formula, symmetry, system, measured, method, result
monoclinic IrNi₃Si₄, "Pm, no. 6", "+2% biaxial strain in the (100) plane, other dimensions held", -, MACE-MPA-0 (machine-learned potential), strain energy E_s 10.41 meV/atom; mean in-plane normal stress in the tension-positive convention 6.192 GPa
tetragonal InGaAl₂N₄, "P4̄2m, no. 111", -, -, GGA-PBE, calculated bandgap energy 1.94 eV
orthorhombic In₄P₃As, "Amm2, no. 38", +3% shear strain between [100] and [001], -, GFN1-xTB (tight binding), strain energy E_s 2.147 meV/atom; tangential stress 0.868 GPa
cubic barium titanate, "Pm3̄m, no. 221", +1.6% biaxial strain in the (110) plane, "unstrained BaTiO3 (cubic, Pm-3m): density 6.02 g/cm³", GGA-PBE, ρ_calc 5.842 g cm⁻³; average nearest-neighbor distance 2.180 angstrom; shortest bond length from Ba to its first coordination sphere 2.815 angstrom; longest Ba bond length in the first coordination shell 2.885 angstrom; lattice strain perpendicular to the (110) planes -0.875 %
B2 CoAl, Pm-3m, on the lattice of CoFe, -, AM05, total magnetic moment per atom 0.00 μB per atom
Sr6GaN5, P63/mcm, -, -, r2SCAN+D3(BJ), elastic constant C13 31.51 GPa; elastic constant C33 136.2 GPa; elastic constant C44 20.87 GPa; ν_VRH 0.297; longitudinal acoustic velocity (polycrystalline average) 4.995 km/s; isotropic aggregate V_S 2.683 km/s
HfGeSi2O8, P2/m, -, -, GGA-PBE, electron effective mass m* 0.56 m_e
β-Si3N4, P63/m, +2.25% biaxial strain in the (11-20) plane, "unstrained Si3N4 (c (cubic), Fd-3m): band gap 4.8 eV", GGA-PBEsol, calculated smallest direct gap 4.051 eV